First-principles data

Q: What does DFT (PBEsol) give for a neutral missing As atom (site 3 of 5) in Al4BAs5 (space group Cm) (30-atom simulation cell) (remark: doubtful: the moment doesn't fit the electron count, so bands are partly filled on this k-mesh)?
A: The calculated gap between filled and empty levels is 0.000 eV.

Q: What does DFT-LDA give for Se substituting for Sb (next to 1 Al and 3 In) in InGa2Al2Sb5 (space group Cm) (1 in 15)?
A: The calculated gap between filled and empty levels is 0.000 eV.

Q: What does GFN1-xTB (tight binding) give for SiGe (space group Pmna) (under -3% of biaxial strain in the (001) plane)?
A: The calculated gap between filled and empty levels is 0.000 eV.

Task: estimate the PBE+D2 result for Si substituting for Sb (next to 2 Se and 4 Te) in Sb4SeTe5 (space group P2/m) (25% Si).
Answer: calculated gap between filled and empty levels 0.000 eV

Task: estimate the DFT-LDA result for an As substitutional on Te in ordered Zn0.5Hg0.5S0.5Te0.5 (space group R3m) (25% As doping).
Answer: calculated gap between filled and empty levels 0.000 eV

Task: estimate the LDA (VWN) result for a Sn substitutional on Pb in MoPb2 (space group P3112) (on 1 of 18 sublattice sites).
Answer: calculated gap between filled and empty levels 0.000 eV

Task: estimate the DFT (PBEsol) result for Ga substituting for Sn in SnGe7 (space group Cm) (1 in 4).
Answer: calculated gap between filled and empty levels 0.000 eV

Q: What does DFT (PBEsol) give for a neutral missing Si atom (site 3 of 3) in ordered Sn0.25Ge0.375Si0.375 (space group P1) (32-atom simulation cell)?
A: The calculated gap between filled and empty levels is 0.000 eV.

Q: What does DFT (PBEsol) give for a Ni substitutional on Pt in YPtBi (space group F-43m) (on 1 of 8 sublattice sites)?
A: The calculated gap between filled and empty levels is 0.000 eV.

Task: estimate the r2SCAN+D3(BJ) result for a Sn substitutional on In (next to 1 In and 3 S) in ordered In0.75Ga0.25Se0.75S0.25 (space group P3m1) ((0001) biaxial strain ε∥ = -2% (ordered-cell indexing), 16.7% Sn).
Answer: calculated gap between filled and empty levels 0.000 eV

Q: What does PBE+D3 give for rhombohedral Bi2Se3?
A: The calculated gap between filled and empty levels is 0.124 eV.

Q: What does DFT (PBE) give for a Bi substitutional on Mo (next to 6 Se) in ordered MoSe1.5Te0.5 (space group P3m1) (on 1 of 8 sublattice sites) (remark: doubtful: the moment doesn't fit the electron count, so bands are partly filled on this k-mesh)?
A: The calculated gap between filled and empty levels is 0.000 eV.